DFT results

## MoGeO₂ (C2/m), -3% biaxial strain in the (010) plane, other dimensions held
DFT-PBEsol results
remark: doubtful; without LO-TO splitting
highest zone-center phonon: 644 cm⁻¹

## VMo2P3 (R32)
LAK results
remark: doubtful: it includes the strain energy of another functional's geometry
energy of mixing from MoP and VP in the P-6m2 structure: -3.501 meV/atom